Q: What does r²SCAN+D3(BJ) give for WSSe (P3m1)?
A: The a-axis length is 3.232 Å, the c-axis lattice parameter is 25.46 Å, the crystallographic density D_x is 8.503 g/cm^3 and the average nearest-neighbor distance ⟨d_NN⟩ is 2.459 Å.

Q: What does hybrid DFT (HSE06) give for tetragonal C1 Hf2 Mn2 Si2 (I4/mmm, tetragonal) (remark: doubtful)?
A: The Hill-averaged shear modulus G_H is 89.86 GPa, the VRH Young's modulus is 213.6 GPa, the elastic stiffness c11 is 256.4 GPa, the elastic stiffness c12 is 47.46 GPa, the elastic stiffness c13 is 28.50 GPa and the elastic stiffness c33 is 309.0 GPa.

Q: What does HSE06+D3(BJ) give for triclinic C₄H₅NO₄S (P1̄, triclinic) ((100) in-plane biaxial strain of +2%)?
A: The calculated min. direct gap is 4.911 eV.

Task: estimate the PBEsol+SOC result for Fe2Pt3Pd7 (C2/m) (+5.4% shear strain between [010] and [100]).
Answer: total magnetic moment per atom 0.73 μ_B/atom